Crystal & Space group & Method & Result & observed \\
\hline
WZrSe$_8$ & P422 & PET-OMat-S (machine-learned potential) & C$_{44}$ 26.90 GPa & - \\
ordered NaI$_{0.75}$Cl$_{0.25}$ & Pm$\bar{3}$m & PBE & C$_{44}$ 7.71 GPa; Voigt-Reuss-Hill Poisson ratio ν$_{VRH}$ 0.266; v$_L$ (polycrystal) 2.949 km/s; shear sound speed (polycrystalline) 1.666 km/s; θ$_D$ from the mean sound velocity 173.2 K & - \\
Pt$_3$V & Pm$\bar{3}$m & PBEsol & C$_{44}$ 155.0 GPa; highest spin moment of any atom 1.367 μ_B; Voigt-Reuss-Hill Poisson ratio ν$_{VRH}$ 0.303; v$_L$ (polycrystal) 4.907 km/s; shear sound speed (polycrystalline) 2.607 km/s; θ$_D$ from the mean sound velocity 355.8 K & Pt3V (phase not stated): ordered moment 1 μB (for V, 1.7 K, atomically ordered) \\
copper & - & PBEsol & C$_{44}$ 91.33 GPa & C44 75 GPa (from elastic measurements) \\
NiPtIr$_6$ & P$\bar{6}$m2 & MACE-MPA-0 (machine-learned potential) & C$_{44}$ 86.72 GPa; Voigt-Reuss-Hill Poisson ratio ν$_{VRH}$ 0.337; v$_L$ (polycrystal) 4.866 km/s; shear sound speed (polycrystalline) 2.413 km/s; θ$_D$ from the mean sound velocity 332.3 K & - \\
TaWCo3Cu & R3m & EAM (force field) & C$_{44}$ 69.18 GPa & - \\
ordered Ga$_2$P$_{0.5}$Sb$_{0.5}$Bi & I$\bar{4}$2m & PET-OMAD-S (machine-learned potential) & C$_{44}$ 32.14 GPa; Voigt-Reuss-Hill Poisson ratio ν$_{VRH}$ 0.287; v$_L$ (polycrystal) 3.582 km/s; shear sound speed (polycrystalline) 1.959 km/s; θ$_D$ from the mean sound velocity 215.5 K & - \\
ordered Ga$_{0.6}$Al$_{0.4}$P$_{0.6}$As$_{0.4}$ & R3m & GFN1-xTB (tight binding) & C$_{44}$ 30.53 GPa; Voigt-Reuss-Hill Poisson ratio ν$_{VRH}$ 0.275; H$_V$ (empirical estimate) 5.177 GPa; v$_L$ (polycrystal) 5.425 km/s; shear sound speed (polycrystalline) 3.022 km/s; θ$_D$ from the mean sound velocity 355.5 K & - \\
Ga2AlAs3 & P3m1 & SevenNet-l3i5 (machine-learned potential) & C$_{44}$ 26.35 GPa & - \\
LiSrGaP2 & I-4m2 & PET-OMat-S (machine-learned potential) & C$_{44}$ 12.17 GPa; Voigt-Reuss-Hill Poisson ratio ν$_{VRH}$ 0.288; v$_L$ (polycrystal) 4.851 km/s; shear sound speed (polycrystalline) 2.647 km/s; θ$_D$ from the mean sound velocity 323.6 K & - \\
Pb$_5$C$_4$Ge & R3m & PET-OMAD-S (machine-learned potential) & C$_{44}$ 19.66 GPa; Voigt-Reuss-Hill Poisson ratio ν$_{VRH}$ 0.348; v$_L$ (polycrystal) 3.341 km/s; shear sound speed (polycrystalline) 1.612 km/s; θ$_D$ from the mean sound velocity 197.1 K & - \\
Nb$_2$Zr$_2$HfN$_5$ & I4mm & SevenNet-l3i5 (machine-learned potential) & C$_{44}$ 73.71 GPa; Voigt-Reuss-Hill Poisson ratio ν$_{VRH}$ 0.331; v$_L$ (polycrystal) 6.767 km/s; shear sound speed (polycrystalline) 3.400 km/s; θ$_D$ from the mean sound velocity 500.6 K & - \\